{"formula": "PbSi2C2Sn", "sg": "Imm2", "xc": "optB88-vdW", "remark": "doubtful: it includes the strain energy of another functional's geometry", "E_form [eV per atom]": 0.23}